Crystal	System	Theory	Remark	Result
interstitial H near the interface of HfO2 on Si(001)	0.2 Å into the Si from interface 1, the upper (001) face of Si against HfO2, bonded to 1 O at charge +1, bonded to 2 Hf at charge -1	HISS	one site in one model; a metastable level in HSE06; its rebonding leaves an atom further out short of a bond; its depth differs with its charge; the same calculation in HSE06 missed its lab check	thermodynamic charge-state transition energy (0/-1) from the top of the silicon valence band 0.37 eV
interstitial O near the interface of SiO2 on Si(111)	0.5 Å into the Si from interface 2, bonded to 2 Si at charge 0, bonded to 2 Si at charge -2	r²SCAN	one site in one model; one charge is only metastable; its depth differs with its charge; the same calculation in HSE06 missed its lab check	thermodynamic charge-state transition energy (0/-2) from the top of the silicon valence band 2.29 eV
oxygen vacancy near the interface of silicon (001) with HfSiO4	1.2 Å into the amorphous HfSiO4 from interface 2, the lower (001) face of Si against HfSiO4, at a site bonded to 1 Hf + 1 Si	r²SCAN	one site in one model; one charge is only metastable; not converged with the cell's size; a lower structure may be missing; the same calculation in HSE06 missed its lab check	thermodynamic charge-state transition energy (+2/+1) from the top of the silicon valence band -0.29 eV; thermodynamic charge-state transition energy (+2/0) from the top of the silicon valence band -0.42 eV
a Si vacancy near the interface of Si4O5N2 on Si(001)	1.0 Å into the Si from interface 1	HSE06	one site in one model; one charge is only metastable; a nearby site is lower; a lower state of another sort isn't counted; this method missed its lab check	thermodynamic charge-state transition energy (0/-1) from the top of the silicon valence band 1.36 eV; thermodynamic charge-state transition energy (-1/-2) from the top of the silicon valence band 1.44 eV